Crystal, Symmetry, Case, Method, Result
rhombohedral Hf2NiGeTe5, "R-3m, rhombohedral", element: Ni, r2SCAN+rVV10, calculated band gap once filled with Ni 0.00 eV
orthorhombic Mg2Gd2O5, "Pnma, orthorhombic", -, DFT (r2SCAN), formation energy -3.27 eV/atom
tetragonal W2PbO6, "P4/mmm, tetragonal", without spin polarization, DFT (r2SCAN), formation energy -2.05 eV/atom
Ta7Si2N10, P63/mmc, -, DFT (r2SCAN), density 11.88 g/cm³; energy above competing phases 51 meV/atom; cohesive energy 7.23 eV/atom; states at Fermi level 0.18 per eV per atom
trigonal Ru3CaSr5H18, "P3m1, trigonal", reaction: release_H2, the RPA on a reaction (on r2SCAN's orbitals), energy to give off H2 by the RPA 1.86 eV per molecule
tetragonal Zn5Au4Pd2Co, "P4/mmm, tetragonal", -, DFT (r2SCAN), magnetic moment 0.00 μB/atom
tetragonal AlZn2CuTe4, "I-42m, tetragonal", -, DFT (r2SCAN), formation energy -0.50 eV/atom
monoclinic Fe6C, "C2/m, monoclinic", -, DFT (r2SCAN), density 7.54 g/cm³; energy above competing phases 95 meV/atom; cohesive energy 4.99 eV/atom; states at Fermi level 0.43 per eV per atom
tetragonal ReLa2O5, "P4/m, tetragonal", without spin polarization, DFT (r2SCAN), density 7.50 g/cm³; cohesive energy 6.70 eV/atom; states at Fermi level 0.341 per eV per atom
tetragonal GaCuMn2, "P4/mmm, tetragonal", -, DFT (r2SCAN), bulk modulus 104 GPa
monoclinic In2GeO2, "P21/m, monoclinic", -, DFT (r2SCAN), magnetic moment 0.00 μB/atom
orthorhombic ZnPd7Mn13, "Imm2, orthorhombic", -, DFT (r2SCAN), density 8.21 g/cm³; energy above competing phases 25 meV/atom; cohesive energy 3.79 eV/atom; states at Fermi level 0.55 per eV per atom